{"formula": "Ca/Hf co-substituted wurtzite AlN with cation-site fractions of 16.7% Ca and 16.7% Hf", "case": "(0001) film, +3% biaxial strain, one Al32Ca8Hf8N48 SQS", "xc": "r2SCAN+rVV10", "remark": "this method missed its lab check", "εxx^∞ (x ⊥ c)": 5.00, "optical dielectric constant along the c-axis": 5.20}
{"formula": "Ca/Ge co-substituted wurtzite AlN with cation-site fractions of 25% Ca and 25% Ge", "case": "fully relaxed Al24Ca12Ge12N48 supercell, one special quasi-random structure", "xc": "PBEsol", "remark": "the same calculation in r2SCAN+rVV10 missed its lab check", "εxx^∞ (x ⊥ c)": 5.41, "optical dielectric constant along the c-axis": 5.53}